DFT results

Calculations on the Ptᵢ defect in zinc-blende gallium monoarsenide (uncharged) with HSE06 (remark: rough, as an atom is too loosely held to be harmonic) yield a spring constant along the Pt–Ga axis for each of the 3 nearest Ga atoms of 4.8 eV/Å² and a spring constant along the Pt–As axis for each of the 3 nearest As atoms of 4.6 eV/Å².